First-principles data

According to HSE06, cubic Rb2CuInCl6 in Fm-3m has a calculated smallest direct gap of 1.23 eV.